short-circuited SrIrO3/KNbO3/SrIrO3 (001) capacitor with a tetragonal P4mm film and SrO-terminated electrodes, 17 cation planes thick, ending in NbO2, cubic perovskite SrIrO3 strained to fit the film, abrupt single-domain model, planes counted from the interface that the polarization points away from by r²SCAN+rVV10 (remark: not checked against measurements) → mean net Bader charge on the cations of cation layer 1 2.84 e, mean net Bader charge on the cations of cation layer 2 0.83 e, mean net Bader charge on the cations of cation layer 3 2.86 e, mean net Bader charge on the cations of cation layer 4 0.83 e, mean net Bader charge on the cations of cation layer 5 2.86 e, mean net Bader charge on the cations of cation layer 6 0.83 e
isolated neutral Ag–La atom pair, lowest-energy state found, μ > 0 for La(δ+) polarity by scalar-relativistic r²SCAN → dipole moment μ at an interatomic distance of 0.35 Å 5.57 D, dipole moment μ at an interatomic distance of 0.4 Å 4.55 D, dipole moment μ at an interatomic distance of 0.45 Å 2.30 D, dipole moment μ at an interatomic distance of 0.5 Å 1.81 D, dipole moment μ at an interatomic distance of 0.6 Å -0.51 D, dipole moment μ at an interatomic distance of 0.7 Å 3.35 D
methylated silica glass (SiCOH) with equal numbers of methyl groups and Si atoms (simulation cell Si22C22O33H66), reaction Si-CH3 + H2O → Si-OH + CH4 of one molecule with one Si-CH3 bond, for one 1.85 Å Si–C bond selected for low transition-state energy, attacked Si coordinated by 2 O and 2 C, leaving C by 3 H and 1 Si, at 111°, 111° and 113° to the breaking bond by r²SCAN+rVV10 (remark: this method missed its lab check on reaction energies; the glass is a bond-switching model) → Gibbs free energy of reaction at 25 °C with the byproduct released to the gas phase and each gas at 1 bar -1.15 eV, Gibbs free energy of reaction at 400 °C with the byproduct released to the gas phase and each gas at 1 bar -1.12 eV, Gibbs free energy of reaction at 900 °C with the byproduct released to the gas phase and each gas at 1 bar -1.05 eV
substitutional S impurity at a lattice site 2.1 Å beneath the (111) surface of Cu by RPBE on rescaled rev-vdW-DF2 geometries (remark: the same calculation in rev-vdW-DF2 missed its lab check on pure metals) → substitutional formation energy E_f (μ_S from gaseous H2S minus H2, μ_Cu from bulk solid Cu) 1.03 eV, segregation energy relative to the equivalent site 4.1 Å below the surface (negative if this site is favored) -0.07 eV
cod adlayer on Rh(211), 1.78 nm² cell, cod: 1,5-cyclooctadiene by rev-vdW-DF2 → Φ(θ = 2.2 nm⁻²) 3.63 eV, mean Bader charge per adsorbate at 2.2 per nm² -0.22 e, Φ(θ = 2.8 nm⁻²) 3.85 eV, mean Bader charge per adsorbate at 2.8 per nm² -0.16 e
gaseous OsF4⁻, quartet, anion of: osmium tetrafluoride by ωB97X-D3(BJ) → r(Os-F) (center to ligand) 1.910 Å, smallest ∠(F–Os–F) 90 degrees, ∠(F–Os–F)_max 180 degrees
substrate-free HfO2 film 5 cation layers thick, cut parallel to the (101) plane of the tetragonal P42/nmc crystal, 1 adsorbed H2O per face per 45 Å² surface unit cell, indices based on a 3.6 × 3.6 × 5.2 Å unit cell by PBEsol on r²SCAN+rVV10 geometries (remark: not checked against measurements; sensitive to the arrangement of H) → size of the vacuum-level shift from one face to the other 0.02 eV
perovskite phase of BaTiO3, film orientation: (001), biaxial strain: -1%, space group: Cm, No. 8 by r²SCAN+rVV10 (remark: not checked against measurements; functionals give different space groups) → fractional contribution of oxygen to the valence band edge 0.99, relative contribution of Ti orbitals to the CB edge 0.93, relative contribution of O orbitals to the CB edge 0.06